DFT results

| Formula | System | Theory | Remark | Result |
|---|---|---|---|---|
| second intermediate in the aqueous cleavage of the Si-Ge bond of SiH2(GeH3)-GeH3 (a cluster model of SiGe) by water (helped by ethylenediamine) | 3 further explicit waters, etchant at 1 mol/L, associative path; at this point: with the bond broken and a new group on the center | ωB97M-V/SMD//B3LYP-D4 | - | intrinsic atomic orbital (IAO) charge on the Si center 0.89 e; leaving Ge atom charge (IAO) -0.37 e; Si-O Wiberg bond order (new bond) 0.78 |
| third transition state in the aqueous cleavage of the Si-Si bond of SiH(GeH3)(SiH3)-SiH3 (a cluster model of SiGe) by F⁻ | 3 further explicit waters, etchant at 1 mol/L, associative path; at this point: Si-O forms and H transfer | ωB97M-V/SMD//B3LYP-D4 | - | intrinsic atomic orbital (IAO) charge on the Si center 0.77 e; leaving Si atom charge (IAO) -0.07 e; Wiberg bond index (WBI) for the incipient Si–O bond 0.28 |
| second intermediate in the aqueous cleavage of the Si-Si bond of SiH2(OH)-Si(OH)3 (a cluster model of silicon) by HF | 3 further explicit waters, etchant at 1 mol/L, associative path; at this point: with the bond broken and a new group on the center | ωB97M-V/SMD//B3LYP-D4 | - | intrinsic atomic orbital (IAO) charge on the Si center 1.42 e; leaving Si atom charge (IAO) 1.00 e; Si-F Wiberg bond order (new bond) 0.59 |
| SiH2(OH)-Ge(GeH3)3 cluster model of SiGe in the second intermediate state of silicon–germanium bond scission by HF2⁻ in water | 3 further explicit waters, etchant at 1 mol/L, associative path; at this point: with the bond broken and a new group on the center | ωB97M-V/SMD//B3LYP-D4 | - | intrinsic atomic orbital (IAO) charge on the Si center 1.44 e; leaving Ge atom charge (IAO) -0.43 e; Si-F Wiberg bond order (new bond) 0.61 |
| third transition state in the aqueous cleavage of the Si-Si bond of Si(SiH3)(SnH3)(OH)-SiH3 (a cluster model of SiGeSn) by OH⁻ | 3 further explicit waters, etchant at 1 mol/L, associative path; at this point: H transfer | ωB97M-V/SMD//B3LYP-D4 | - | intrinsic atomic orbital (IAO) charge on the Si center 1.02 e; leaving Si atom charge (IAO) -0.05 e |
| third transition state in the aqueous cleavage of the Si-Si bond of Si(SiH3)F2-SiH3 (a cluster model of silicon) by water (helped by F⁻) | 3 further explicit waters, etchant at 1 mol/L, associative path; at this point: H transfer | ωB97M-V/SMD//B3LYP-D4 | - | intrinsic atomic orbital (IAO) charge on the Si center 1.63 e; leaving Si atom charge (IAO) -0.12 e |
| the second intermediate in the aqueous cleavage of the Si-Si bond of SiH2-SiH2 in the ring SiH2(SiH2)5 (a cluster model of amorphous silicon) by OH⁻ | 3 further explicit waters, etchant at 1 mol/L, associative path; at this point: with the bond broken and a new group on the center | ωB97M-V/SMD//B3LYP-D4 | - | intrinsic atomic orbital (IAO) charge on the Si center 0.85 e; leaving Si atom charge (IAO) -0.30 e; Si-O Wiberg bond order (new bond) 0.74 |
| second transition state in the aqueous cleavage of the Si-Si bond of Si(SiH3)2(OH)-SiH3 (a cluster model of silicon) by NH3 | 3 further explicit waters, etchant at 1 mol/L, direct path with no adduct; at this point: H transfer | ωB97M-V/SMD//B3LYP-D4 | - | intrinsic atomic orbital (IAO) charge on the Si center 0.96 e; leaving Si atom charge (IAO) -0.03 e |
| second intermediate in the aqueous cleavage of the Si-Ge bond of SiH2(GeH3)-GeH3 (a cluster model of SiGe) by OH⁻ with N(CH3)4⁺ | 3 further explicit waters, etchant at 1 mol/L, its parts already together, associative path; at this point: with the bond broken and a new group on the center | ωB97M-V/SMD//B3LYP-D4 | - | intrinsic atomic orbital (IAO) charge on the Si center 0.89 e; leaving Ge atom charge (IAO) -0.43 e; Si-O Wiberg bond order (new bond) 0.76 |
| third transition state in the aqueous cleavage of the Si-Si bond of Si(SiH3)2F-SiH3 (a cluster model of silicon) by OH⁻ | 3 further explicit waters, etchant at 1 mol/L, associative path; at this point: H transfer | ωB97M-V/SMD//B3LYP-D4 | - | intrinsic atomic orbital (IAO) charge on the Si center 1.10 e; leaving Si atom charge (IAO) -0.06 e |
| fourth transition state in the aqueous cleavage of the Si-Ge bond of Si(GeH3)2F-GeH3 (a cluster model of SiGe) by F⁻ | 3 further explicit waters, etchant at 1 mol/L, associative path; at this point: H transfer | ωB97M-V/SMD//B3LYP-D4 | - | intrinsic atomic orbital (IAO) charge on the Si center 1.26 e; leaving Ge atom charge (IAO) -0.15 e |
| third intermediate in the aqueous cleavage of the Si-Si bond of SiH2-SiH2 in the ring SiH2(SiH2)3 (a cluster model of amorphous silicon) by F⁻ | 3 further explicit waters, etchant at 1 mol/L, associative path; at this point: with the bond broken and a new group on the center | ωB97M-V/SMD//B3LYP-D4 | - | intrinsic atomic orbital (IAO) charge on the Si center 0.90 e; leaving Si atom charge (IAO) -0.37 e |
| third transition state in the aqueous cleavage of the Si-Si bond of Si(OH)3-SiH3 (a cluster model of silicon) by F⁻ with NH4⁺ | 3 further explicit waters, etchant at 1 mol/L, its parts already together, associative path; at this point: H transfer | ωB97M-V/SMD//B3LYP-D4 | - | intrinsic atomic orbital (IAO) charge on the Si center 1.97 e; leaving Si atom charge (IAO) -0.08 e |
| the intermediate in the aqueous cleavage of the Si-Si bond of Si(BH3⁻)(SiH3)(OH)-SiH3 (a cluster model of silicon with boron) by HF2⁻ | 3 further explicit waters, etchant at 1 mol/L, direct path with no adduct; at this point: with the bond broken and a new group on the center | ωB97M-V/SMD//B3LYP-D4 | continuum solvation is poor at so high a charge | intrinsic atomic orbital (IAO) charge on the Si center 1.22 e; leaving Si atom charge (IAO) -0.26 e; Si-F Wiberg bond order (new bond) 0.57 |
| the second intermediate in the aqueous cleavage of the Si-Ge bond of SiH(GeH3)F-GeH3 (a cluster model of SiGe) by F⁻ | 3 further explicit waters, etchant at 1 mol/L, associative path; at this point: with the bond broken and a new group on the center | ωB97M-V/SMD//B3LYP-D4 | - | intrinsic atomic orbital (IAO) charge on the Si center 1.33 e; leaving Ge atom charge (IAO) -0.40 e |
| second intermediate in the aqueous cleavage of the Si-Si bond of SiH(OSiH3)(SiH3)-SiH3 (a cluster model of silicon's native oxide) by OH⁻ | 3 further explicit waters, etchant at 1 mol/L, associative path; at this point: with the bond broken and a new group on the center | ωB97M-V/SMD//B3LYP-D4 | - | intrinsic atomic orbital (IAO) charge on the Si center 1.18 e; leaving Si atom charge (IAO) -0.24 e |